Calculated properties

Compound & Symmetry & Method & Result \\
\hline
EuHgBr2 & R-3m & r²SCAN+rVV10 & electron eff. mass (ab plane) 0.60 m₀; electron effective mass along [001] 50 m₀ \\
Ag2Se & Cmcm & r2SCAN meta-GGA & ⟨q_Bader⟩(Ag) 0.30 e; ⟨q_Bader⟩(Se) -0.60 e \\